According to rMS-RPBEl, a (110)-oriented cubic LiCu<sub>2</sub>Si surface in Fm-3m (4.0 Å thin film) (remark: doubtful: it includes the strain energy of another functional's geometry) has a surface energy of 0.82 J/m².
At the HSEsol level, a (100)-oriented tetragonal Cs<sub>2</sub>TeCl<sub>4</sub>Br<sub>2</sub> surface in I4/mmm (7.5 Å thin film) (remark: doubtful: it includes the strain energy of another functional's geometry) shows a surface energy of 0.08 J/m².
According to r²SCAN, a (11-20)-oriented rhombohedral Ba<sub>2</sub>AuCu surface in R3m (6.8 Å thin film) has a surface energy of 0.53 J/m².
According to HISS, a (100)-oriented orthorhombic K<sub>2</sub>PdTe<sub>2</sub> surface in Immm (10.0 Å thin film) (remark: doubtful: it includes the strain energy of another functional's geometry) has a surface energy of 0.63 J/m².
At the PBEsol+D3(BJ) level, a (010)-oriented monoclinic In<sub>3</sub>Al<sub>2</sub>P<sub>3</sub>Sb<sub>2</sub> surface in Cm (8.4 Å thin film) (remark: doubtful: it includes the strain energy of another functional's geometry) shows a surface energy of 0.83 J/m².
According to PET-MAD-S 1.6 (machine-learned potential), the (11-20) surface of La2RuSi in R3m (4.2 Å film) has a surface energy of 0.98 J/m².
According to PET-OMAD-S (machine-learned potential), the (10-10) surface of AgAl5 in P-3m1 (12.4 Å film) has a surface energy of 1.04 J/m².
At the r²SCAN level, the (11-20) surface of Hf2InN in R3m (9.6 Å film) shows a surface energy of 1.80 J/m².
At the PET-OMat-S (machine-learned potential) level, a (100)-oriented tetragonal Cu<sub>2</sub>MnSiS<sub>4</sub> surface in I-42m (13.2 Å thin film) shows a surface energy of 0.86 J/m².
According to SevenNet-l3i5 (machine-learned potential), a (001)-oriented orthorhombic YZr<sub>5</sub>In<sub>6</sub> surface in Immm (13.4 Å thin film) has a surface energy of 1.06 J/m².
According to mBEEF, a (110)-oriented Heusler YPd<sub>2</sub>Sn surface (9.5 Å thin film) (remark: doubtful: it includes the strain energy of another functional's geometry) has a surface energy of 0.95 J/m².
According to PBEsol, a (110)-oriented cubic CdSe surface in F-43m (8.6 Å thin film) has a surface energy of 0.34 J/m².